Calculated properties

low-cristobalite SiO2 (101) facet terminated by single silanols at 4.9/nm², surface O atom (bonded to H and Si, and to Mg of the adsorbate; level with the adsorbate-free surface's top heavy atom) beside the adsorbed product of the step O-Mg(C5H5)* + NH3 → O-Mg(NH2)* + CpH (earlier: MgCp2 binds at O-H and loses Cp as CpH), θ = 0.61 nm⁻² | r2SCAN ΔSCF on r2SCAN+rVV10 geometries (remark: its lab check passed, but had no case like this; the product may have lower forms) | E_B(O 1s) (adsorbate-free surface E_vac = 0, calibrated to one experimental line) 539.88 eV | ΔBE(O 1s) vs. the substrate peak 1.90 eV | O 1s CLS in the initial-state approximation, relative to the substrate peak 1.34 eV | final-state contribution to the O 1s core-level shift relative to the substrate peak 0.56 eV
gaseous tetrahydrofuran (THF), O atom (bonded to 2 C), single molecule in vacuum | PBEsol ΔSCF on r2SCAN+rVV10 geometries | O 1s core-electron binding energy (CEBE) relative to vacuum after calibration to a single measured line 538.11 eV | ΔBE(O 1s) vs. gas-phase H2O (reference O bonded to 2 H) -1.79 eV
(2×2) phase of fcc-site O on Ir(111) at 1/4 ML coverage, surface O atom (bonded to Ir, and to C of the adsorbate; 0.8 Å above the adsorbate-free surface's top heavy atom) beside intact adsorbed CF3COOH, θ = 0.98 nm⁻² | PBEsol ΔSCF on r2SCAN+rVV10 geometries (remark: its lab check passed, but had no case like this; at best metastable, as a reacted form is lower; a bond of the surface opens) | O 1s BE (vs. E_F, one-point calibration to experiment) 530.53 eV
pristine tungsten (110) substrate, O atom (in C5MoO5; bonded to C, and to W of the surface; one of 2 alike) of reacted Mo(CO)6 (split into C5MoO5 (on W) and CO (on W)), θ = 0.88 nm⁻² | PBEsol ΔSCF on r2SCAN+rVV10 geometries (remark: its lab check passed, but had no case like this; other products may be lower) | O 1s BE (vs. E_F, one-point calibration to experiment) 530.81 eV
hydroxylated monoclinic HfO2(-111), with 2.3 terminal OH and 2.3 bridging OH per nm², surface O atom (bonded to 2 H and Hf; donating an H bond to Cl; 0.2 Å above the adsorbate-free surface's top heavy atom) beside intact adsorbed BCl3, coverage 0.76 per nm² | HSE06 ΔSCF on r2SCAN+rVV10 geometries (remark: its lab check passed, but had no case like this; a bond of the surface opens) | E_B(O 1s) (adsorbate-free surface E_vac = 0, calibrated to one experimental line) 539.40 eV | ΔBE(O 1s) vs. the substrate peak 4.20 eV
clean monoclinic ZrO2(-111) surface, O atom (in C5H7O2; bonded to C, and to Zr of the surface; one of 2 alike) of reacted acetylacetone (enol) (split into C5H7O2 (on Zr) and H (on O)), θ = 0.75 nm⁻² | HSE06 ΔSCF on r2SCAN+rVV10 geometries (remark: its lab check passed, but had no case like this; other products may be lower) | E_B(O 1s) (adsorbate-free surface E_vac = 0, calibrated to one experimental line) 536.53 eV | ΔBE(O 1s) vs. the substrate peak 1.35 eV
O(2×2)/Ru(0001) surface with hcp-site O at 1/4 ML coverage, O atom (bonded to O, and to Ru of the surface) of intact adsorbed O2, θ = 0.99 nm⁻² | r2SCAN ΔSCF on r2SCAN+rVV10 geometries (remark: at best metastable, as a reacted form is lower) | O 1s BE (vs. E_F, one-point calibration to experiment) 530.36 eV
half-monolayer (2×1) phase of O in triply coordinated sites on Mo(110), O atom (bonded to C and Hf, and to 2 Mo of the surface) of intact adsorbed Hf(OMe)4, θ = 0.89 nm⁻² | r2SCAN ΔSCF on r2SCAN+rVV10 geometries (remark: its lab check passed, but had no case like this) | O 1s BE (vs. E_F, one-point calibration to experiment) 531.47 eV
a-InGaZnO4 (6.9 OH/nm²), O atom (bonded to H and C; donating an H bond to O) of intact adsorbed hexafluoroacetylacetone (enol), θ = 0.86 nm⁻² | PBEsol ΔSCF on r2SCAN+rVV10 geometries (remark: its lab check passed, but had no case like this; one small patch, and a learned potential made the glass; the surface is metastable, as it has a lower form; at best metastable, as a reacted form is lower; a bond of the surface opens) | E_B(O 1s) (adsorbate-free surface E_vac = 0, calibrated to one experimental line) 537.79 eV | ΔBE(O 1s) vs. the substrate peak 3.14 eV
amorphous Al2O3 with 7.2 OH per nm², surface O atom (bonded to H and Al, and to Ta of the adsorbate; 0.6 Å below the adsorbate-free surface's top heavy atom) beside reacted Ta(NMe2)5 (turned into C10H31N5Ta (with H from the slab, on O)), coverage 0.45 per nm² | PBEsol ΔSCF on r2SCAN+rVV10 geometries (remark: its lab check passed, but had no case like this; one small patch, and a learned potential made the glass; the surface is metastable, as it has a lower form; other products may be lower) | E_B(O 1s) (adsorbate-free surface E_vac = 0, calibrated to one experimental line) 536.77 eV | ΔBE(O 1s) vs. the substrate peak 0.73 eV
bare C54-phase TiSi2(001), O atom (bonded to C and Al, and to Ti of the surface) of intact adsorbed AlMe2(OiPr), θ = 0.64 nm⁻² | RPBE ΔSCF on r2SCAN+rVV10 geometries (remark: its lab check passed, but had no case like this; the thin slab distorts; the surface is metastable, as it has a lower form; a bond of the surface opens) | O 1s BE (vs. E_F, one-point calibration to experiment) 531.77 eV
pristine copper (111) substrate, O atom (bonded to H and O) of intact adsorbed H2O2, θ = 1.14 nm⁻² | r2SCAN ΔSCF on r2SCAN+rVV10 geometries (remark: at best metastable, as a reacted form is lower) | O 1s BE (vs. E_F, one-point calibration to experiment) 532.06 eV
amorphous HfO2 layer between (001)-oriented TiN electrodes with an additional 5.2 oxygen atoms per square nanometre, O atom (bonded to 3 Hf at 2.03 to 2.16 Å; 2.2 Å from the defect's centre; 4.1 Å into the amorphous HfO2 from the electrode's outer plane) at an O vacancy (4.2 Å into the amorphous HfO2 from the electrode's outer plane) in a stack | LAK ΔSCF on r2SCAN geometries (remark: atoms' shifts narrowly missed their lab check; one small model of the interface; the stack has a lower, rebuilt form; includes a wider rearrangement of the stack; the oxide's binding energies are probably too high) | O 1s BE (vs. E_F, calibrated to one measured line) 530.58 eV
bare Cu2O(111), surface O atom (bonded to H and 3 Cu; 0.1 Å below the adsorbate-free surface's top heavy atom) beside reacted HCl (split into Cl (on Cu) and H (on O)), coverage 0.81 per nm² | HSE06 ΔSCF on r2SCAN+rVV10 geometries (remark: its lab check passed, but had no case like this; another termination may be more stable; the surface is metastable, as it has a lower form; includes a rearrangement of the slab; other products may be lower) | E_B(O 1s) (adsorbate-free surface E_vac = 0, calibrated to one experimental line) 537.92 eV | ΔBE(O 1s) vs. the substrate peak 2.25 eV
Si(100)-(2×1), with one OH and one H on each dimer, and every OH on the same side of the row, surface O atom (bonded to Si, and to Hf of the adsorbate; level with the adsorbate-free surface's top heavy atom) beside the adsorbed product of the step O-H* + Hf(NEtMe)4 → O-Hf(NEtMe)3* + HNEtMe, coverage 0.85 per nm² | HSE06 ΔSCF on r2SCAN+rVV10 geometries (remark: its lab check passed, but had no case like this; the product may have lower forms) | E_B(O 1s) (adsorbate-free surface E_vac = 0, calibrated to one experimental line) 535.16 eV
bare, unpassivated NiSi(010) (space group No. 62, Pnma setting, b shortest), O atom (bonded to C, and to Si of the surface; O-C 1.36 Å, O-surface Si 1.71 Å) of intact adsorbed Mo(CO)6, θ = 0.89 nm⁻² | PBEsol ΔSCF on r2SCAN+rVV10 geometries (remark: its lab check passed, but had no case like this; the thin slab distorts; the surface is metastable, as it has a lower form; at best metastable, as a reacted form is lower; a bond of the surface opens) | O 1s BE (vs. E_F, one-point calibration to experiment) 531.57 eV